When the reaction Si-H* + PH3 → Si-PH2* + H2 on H-passivated Si(110) with a single H bonded to every outermost Si atom (1.25 nm² cell) is calculated with r2SCAN+rVV10 (remark: this method missed its lab check on barriers), the activation barrier from the adsorbed state is 2.19 eV and the apparent barrier (transition state vs. separated reactants) is 2.05 eV.
We ran HSE06-D3(BJ)//r2SCAN+rVV10 on the reaction SiCl4 → SiCl3* + Cl* (opening one of the surface's Si-O bonds) on dehydrated surface of amorphous SiO2 bearing strained, exposed Si centers and 1.4 free OH groups per square nanometer (1.45 nm² cell) (remark: r2SCAN+rVV10 missed its lab check on barriers; one patch of a glass that a learned potential made; the slab has a lower form) and found that its activation barrier from the adsorbed state is 0.74 eV and its apparent barrier (transition state vs. separated reactants) is 0.03 eV.